DD-PBE0 on HSE06 geometries predicts that C on O's site next to Ti on Zr's site in monoclinic ZrO2 [P21/c] (charge +1, spin 1/2, on the O site with 3 Zr at a mean 2.09 Å, about C1 symmetry, nucleus: Zr with 6 O at 2.04 to 2.28 Å and 1 C at 2.69 Å, 2.69 Å from the atom with the most spin) (remark: hardly checked against measurements for such a metal; this charge is never the stable one; the isotropic part lacks core polarization) has an axial ⁹¹Zr hyperfine coupling b (A∥ = a + 2b) of -2.14 MHz. r²SCAN gives a complex of an oxygen vacancy and an oxygen vacancy (V$_{O}$–V$_{O}$) in monoclinic hafnium oxide (4-fold Hf-coordinated O site (mean distance 2.20 Å) and 3-fold Hf-coordinated O site (mean distance 2.08 Å), total magnetic moment 1 μB for q = +1 and 0 μB for q = 0) (remark: this method missed its lab check) a transition level above valence band (+1/0) of 3.40 eV and a transition level below conduction band (+1/0) of 1.19 eV. r2SCAN ΔSCF on r2SCAN+rVV10 geometries predicts that an O atom (in C13H17HfO; bonded to C and Hf, and to Mo of the surface) of reacted Hf(MeCp)2Me(OMe) (split into C13H17HfO (on Mo and O) and CH3 (on Mo)) on p(2×1)-O/Mo(110) (0.5 ML, threefold hollow) (at a coverage of 0.55/nm²) (remark: its lab check passed, but had no case like this; other products may be lower) has a core-level O 1s binding energy (from the Fermi level, calibrated to one measured line) of 531.56 eV. HSE06//r2SCAN+rVV10 gives the removal of one surface atom as SiCl4(g) on α-quartz SiO2(10-10) with 7.6 vicinal silanols per nm², after replacing 5.3 OH per nm² by Cl (1.31 nm^2 surface supercell) (remark: not checked against measurements; an upper bound) a removal energy (at the easiest site found, with any ligands taken from the surface) of 6.27 eV.